| Compound | Symmetry | Functional | Lowest ω<sub>opt</sub>(Γ) (< 0 if imaginary) [1/cm] |
|---|---|---|---|
| BaGa<sub>2</sub>PbO<sub>6</sub> | R-3, no. 148 | N12 | 71.07 |